| Compound | Space group | Theory | Magnetic-ion share of the DMFT DOS at the gap edge where that share is smaller (0 if gapless or if a wide band sets the gap) [%] |
|---|---|---|---|
| Hf2Nb2Fe4Ge3Si4 | Cmm2 | PBEsol+DMFT at 600 K with a fixed double counting | 0.00 |